r²SCAN predicts that the (100) surface of Ca3Ir4Sn4 in I-43m (8.0 Å film) has an avg. NN distance r$_{NN}$ of 2.747 angstrom, a film thickness t from the outermost nuclear positions of 7.311 angstrom and a closest atom–atom distance of 2.525 angstrom.

r²SCAN predicts that the (11-20) surface of InGaAs2 in R-3m (9.6 Å film) has an avg. NN distance r$_{NN}$ of 2.585 angstrom, a film thickness t from the outermost nuclear positions of 8.604 angstrom and a closest atom–atom distance of 2.461 angstrom.

HSE06+D3 predicts that a sheet of InGaSTe in P-3m1 (3 layers) has an avg. NN distance r$_{NN}$ of 2.571 angstrom, a thickness between the outermost atoms of 22.04 angstrom and a mean layer spacing of 8.472 angstrom.

PBEsol gives InGeGaTe$_{3}$(11-20) in P3m1 (4.2 Å thick film) an avg. NN distance r$_{NN}$ of 2.758 angstrom, a film thickness t from the outermost nuclear positions of 2.683 angstrom and a closest atom–atom distance of 2.671 angstrom.

r²SCAN predicts that Ir$_{3}$PtAl$_{4}$(110) in P4/mmm (10.3 Å thick film) has an avg. NN distance r$_{NN}$ of 2.566 angstrom, a film thickness t from the outermost nuclear positions of 8.609 angstrom and a closest atom–atom distance of 2.514 angstrom.

HSE06 predicts that MgCdSSe(11-20) in P3m1 (6.3 Å thick film) has an avg. NN distance r$_{NN}$ of 2.477 angstrom, a film thickness t from the outermost nuclear positions of 4.487 angstrom and a closest atom–atom distance of 2.364 angstrom.

HSE06 predicts that CsYMnBr$_{6}$(11-20) in P312 (3.5 Å thick film) has an avg. NN distance r$_{NN}$ of 2.673 angstrom, a film thickness t from the outermost nuclear positions of 3.648 angstrom and a closest atom–atom distance of 2.431 angstrom.

HSE06 gives GaAl$_{4}$P$_{4}$As(100) in Imm2 (5.8 Å thick film) an avg. NN distance r$_{NN}$ of 2.347 angstrom, a film thickness t from the outermost nuclear positions of 4.475 angstrom and a closest atom–atom distance of 2.316 angstrom.

r²SCAN gives Sc$_{3}$Pd$_{2}$(100) in P4/mbm (3.6 Å thick film) an avg. NN distance r$_{NN}$ of 2.608 angstrom, a film thickness t from the outermost nuclear positions of 2.349 angstrom and a closest atom–atom distance of 2.577 angstrom.

PBEsol gives the (110) surface of Ag4SbSe4 in C2/m (11.0 Å film) an avg. NN distance r$_{NN}$ of 2.547 angstrom, a film thickness t from the outermost nuclear positions of 10.89 angstrom and a closest atom–atom distance of 2.495 angstrom.

r²SCAN gives the (110) surface of YScCu2 in P4/mmm (7.0 Å film) an avg. NN distance r$_{NN}$ of 2.737 angstrom, a film thickness t from the outermost nuclear positions of 4.994 angstrom and a closest atom–atom distance of 2.631 angstrom.

r²SCAN predicts that SrIrGe$_{3}$(100) in I4mm (8.9 Å thick film) has an avg. NN distance r$_{NN}$ of 2.594 angstrom, a film thickness t from the outermost nuclear positions of 6.993 angstrom and a closest atom–atom distance of 2.388 angstrom.

r²SCAN gives Sn$_{3}$P$_{4}$(11-20) in R-3m (8.2 Å thick film) an avg. NN distance r$_{NN}$ of 2.361 angstrom, a film thickness t from the outermost nuclear positions of 6.934 angstrom and a closest atom–atom distance of 2.192 angstrom.

r²SCAN gives V$_{3}$Ir(110) in Fm-3m (4.2 Å thick film) an avg. NN distance r$_{NN}$ of 2.394 angstrom, a film thickness t from the outermost nuclear positions of 1.921 angstrom and a closest atom–atom distance of 2.372 angstrom.

PBEsol gives AlSn$_{4}$(001) in Ccce (6.6 Å thick film) an avg. NN distance r$_{NN}$ of 2.744 angstrom, a film thickness t from the outermost nuclear positions of 4.881 angstrom and a closest atom–atom distance of 2.706 angstrom.

PBEsol predicts that Mg$_{8}$Pt$_{2}$Bi$_{3}$(100) in Cmmm (13.4 Å thick film) has an avg. NN distance r$_{NN}$ of 2.738 angstrom, a film thickness t from the outermost nuclear positions of 12.70 angstrom and a closest atom–atom distance of 2.598 angstrom.